Calculated properties

DFT-r2SCAN run on hydrogen interstitial in melt-quenched amorphous InGaZnO₄ (3 K/ps), 168-atom sample no. 8 (remark: a learned potential made the glass; not checked against measurements) finished: mean energy over all O sites, relative to the most stable form found (charge +1) = 0.93 eV, standard deviation of the energy over all O sites (charge +1) = 0.36 eV
DFT-r2SCAN run on interstitial H in amorphous Ga-Zn oxide (Ga:Zn = 2:1), 168-atom sample no. 6 (remark: a learned potential made the glass; not checked against measurements) finished: mean energy over all O sites, relative to the most stable form found (charge +1) = 0.83 eV, standard deviation of the energy over all O sites (charge +1) = 0.35 eV
DFT-r2SCAN run on interstitial H in non-crystalline In-Zn oxide of metal ratio In:Zn = 5:1, 174-atom sample no. 3 (remark: a learned potential made the glass; not checked against measurements) finished: mean energy over all O sites, relative to the most stable form found (charge +1) = 0.85 eV, standard deviation of the energy over all O sites (charge +1) = 0.40 eV
DFT-r2SCAN run on hydrogen interstitial (H_i) in amorphous Ga₂O₃, 180-atom sample no. 7 (remark: a learned potential made the glass; not checked against measurements) finished: mean energy over all O sites, relative to the most stable form found (charge +1) = 0.86 eV, standard deviation of the energy over all O sites (charge +1) = 0.40 eV
DFT-r2SCAN run on interstitial H in amorphous In-Ga oxide (In:Ga = 3:1), 180-atom sample no. 3 (remark: a learned potential made the glass; not checked against measurements) finished: mean energy over all O sites, relative to the most stable form found (charge +1) = 0.86 eV, standard deviation of the energy over all O sites (charge +1) = 0.40 eV